| crystal | symmetry | functional | formation energy from the elements [eV atom⁻¹] |
|---|---|---|---|
| orthorhombic PuK3Si2O7 | Cmcm | r2SCAN meta-GGA | -2.83 |
| Ce2AmBi3 | P-3m1 | r2SCAN+rVV10 | -1.01 |
| orthorhombic sodium lithium calcium chloride Na2LiCaCl5 | Cmc21 | r2SCAN+rVV10 | -2.31 |
| LaY3Ag4 | P4/mmm | r2SCAN meta-GGA | -0.30 |
| orthorhombic PuCsSeF2 | Cmcm | r2SCAN+rVV10 | -2.96 |
| triclinic C8H4O8Pb2 | P-1 | r2SCAN+rVV10 | -0.83 |
| CsTlTcBr6 | C2 | r2SCAN+rVV10 | -0.96 |
| monoclinic CeS2I2 | C2/m | r2SCAN+rVV10 | -1.28 |
| tetragonal Al2CuPt2MnTi2 | P-4m2 | r2SCAN meta-GGA | -0.74 |
| tetragonal sodium plutonium fluoride NaPuF4 | P4/mmm | r2SCAN+U | -3.80 |
| monoclinic PrSO4Cl | P21/c | r2SCAN meta-GGA | -2.39 |
| monoclinic C12H10Na2O6P2 | C2/c | r2SCAN+rVV10 | -0.74 |
| tetragonal calcium yttrium tin carbide CaY2SnC | P4/mmm | r2SCAN meta-GGA | -0.69 |
| tetragonal BeCN2 | I-42d | r2SCAN meta-GGA | -0.53 |
| triclinic C24H16CuF6O4 | P-1 | r2SCAN+rVV10 | -0.42 |
| tetragonal ordered LaRh2Ga1.5Al0.5 | P-4m2 | r2SCAN meta-GGA | -0.90 |